First-principles data

[RPBE] ZrAl (space group Cmcm), interstitial C next to a vacancy of Al, in a hole beside the vacant site (remark: not checked against measurements): formation energy relative to that of off-center C on Al's site = -0.11 eV, relative formation energy of C (most stable site = 0) under extreme Zr-rich conditions, at which a native defect forms at no energy cost = 1.28 eV, relative formation energy of C (most stable site = 0) under extreme Al-rich conditions, at which a native defect forms at no energy cost = 2.47 eV, formation energy relative to the most stable C site, at the midpoint of the chemical potential range = 1.88 eV